First-principles data

Q: What does MACE-MPA-0 (machine-learned potential) give for Y3Ag3Si2Ge [P-62m]?
A: The lowest optical phonon at the zone centre (negative if imaginary) is 82.27 cm⁻¹.

Task: estimate the GGA-PBEsol result for Mg2Ta2O7 [P-1].
Answer: lowest optical phonon at the zone centre (negative if imaginary) 101.4 cm⁻¹, mean electronic relative permittivity 3.981 and long-wavelength refractive index (mean over directions) 1.995

Q: What does PET-OMat-S (machine-learned potential) give for Na<sub>2</sub>MgSnSe<sub>4</sub> [I-4] (remark: doubtful: it relaxed to a cell whose proportions differ from the given one's by over 8%)?
A: The lowest optical phonon at the zone centre (negative if imaginary) is 49.65 cm⁻¹.

Task: estimate the GGA-PBEsol result for Mg<sub>4</sub>Rh<sub>3</sub>Cu [I4/mmm].
Answer: lowest optical phonon at the zone centre (negative if imaginary) 95.16 cm⁻¹

Q: What does SevenNet-0 (machine-learned potential) give for Y<sub>6</sub>GeTe<sub>3</sub>Se<sub>2</sub> [C2/m]?
A: The lowest optical phonon at the zone centre (negative if imaginary) is 29.72 cm⁻¹.

Task: estimate the PET-OMAD-S (machine-learned potential) result for Ca<sub>3</sub>Pd<sub>2</sub>Sn<sub>3</sub> [C2/m].
Answer: lowest optical phonon at the zone centre (negative if imaginary) 35.11 cm⁻¹

Q: What does GGA-PBEsol give for Hg3Zn2Te5 [R3m]?
A: The lowest optical phonon at the zone centre (negative if imaginary) is 18.42 cm⁻¹.

Task: estimate the SevenNet-l3i5 (machine-learned potential) result for FePdP [P4/nmm].
Answer: lowest optical phonon at the zone centre (negative if imaginary) 97.55 cm⁻¹

Task: estimate the PET-OMAD-S (machine-learned potential) result for Sc5SiSe4 [I4/m].
Answer: lowest optical phonon at the zone centre (negative if imaginary) 92.74 cm⁻¹

Q: What does PET-OMat-S (machine-learned potential) give for IrCu [P4/nmm]?
A: The lowest optical phonon at the zone centre (negative if imaginary) is 111.8 cm⁻¹.

Q: What does PET-OMat-S+D3(BJ) (machine-learned potential) give for ZrSHBr [R3m]?
A: The lowest optical phonon at the zone centre (negative if imaginary) is 139.1 cm⁻¹.

Task: estimate the r²SCAN result for Mn2Ge [P-62m].
Answer: lowest optical phonon at the zone centre (negative if imaginary) 120.2 cm⁻¹

Q: What does PET-OMat-S (machine-learned potential) give for Ti4AuC2As [P-6m2]?
A: The lowest optical phonon at the zone centre (negative if imaginary) is 72.00 cm⁻¹.

Q: What does GGA-PBEsol give for Fe<sub>11</sub>Si [Cmmm]?
A: The lowest optical phonon at the zone centre (negative if imaginary) is 142.4 cm⁻¹.

Task: estimate the WC result for Sr<sub>3</sub>SSe<sub>2</sub> [Immm].
Answer: lowest optical phonon at the zone centre (negative if imaginary) 88.34 cm⁻¹

Q: What does PET-MAD-S 1.6 (machine-learned potential) give for Y<sub>2</sub>RhSn [P2<sub>1</sub>/m]?
A: The lowest optical phonon at the zone centre (negative if imaginary) is 61.33 cm⁻¹.

Task: estimate the GGA-PBEsol result for CuBSe<sub>2</sub> [Pna2<sub>1</sub>].
Answer: lowest optical phonon at the zone centre (negative if imaginary) 72.43 cm⁻¹

Task: estimate the EAM (force field) result for MgZrPtAg [F-43m].
Answer: lowest optical phonon at the zone centre (negative if imaginary) 110.1 cm⁻¹

Task: estimate the GGA-PBEsol result for SrMg<sub>5</sub>In<sub>6</sub> [Cmmm].
Answer: lowest optical phonon at the zone centre (negative if imaginary) 42.05 cm⁻¹

Task: estimate the GGA-PBEsol result for Nb<sub>4</sub>SnC<sub>2</sub>P [P-6m2].
Answer: lowest optical phonon at the zone centre (negative if imaginary) 86.62 cm⁻¹

Q: What does SevenNet-0 (machine-learned potential) give for K2IrBr6 [C2/m]?
A: The lowest optical phonon at the zone centre (negative if imaginary) is 11.73 cm⁻¹.

Q: What does PET-OMat-S (machine-learned potential) give for Ti7Cr6 [R-3m]?
A: The lowest optical phonon at the zone centre (negative if imaginary) is 81.36 cm⁻¹.

Task: estimate the EAM (force field) result for CoNi<sub>3</sub>Cu<sub>2</sub> [P4mm].
Answer: lowest optical phonon at the zone centre (negative if imaginary) 100.5 cm⁻¹

Task: estimate the PET-OMat-S (machine-learned potential) result for CaLa3Pt2 [Pmc21].
Answer: lowest optical phonon at the zone centre (negative if imaginary) 29.02 cm⁻¹